Formula & Symmetry & System & Theory & 50% thermal conductivity accumulation frequency [1/cm] & 90% thermal conductivity accumulation frequency [1/cm] \\
\hline
Mg2Sn2As3P & No. 5 & at 600 kelvin & r2SCAN+rVV10 & 36 & 87 \\
ZnMnO(PO4) & C2/c & at 300 K & r2SCAN+U & 131 & 547 \\
Sr3Se2S & P-3m1 & at 600 K & r2SCAN+rVV10 & 68 & 115 \\
Na3IrO4 & No. 65 & at 300 kelvin & r2SCAN & 106 & 312 \\
RhNbO4 & No. 109 & at 300 kelvin & r2SCAN & 82 & 221 \\
KNaMnO2 & No. 66 & at 300 kelvin & r2SCAN+U & 62 & 248 \\
MnScAlS4 & Imma & at 600 K & r2SCAN & 49 & 162 \\
K2Na4Be2O5 & No. 136 & at 600 kelvin & r2SCAN & 54 & 192 \\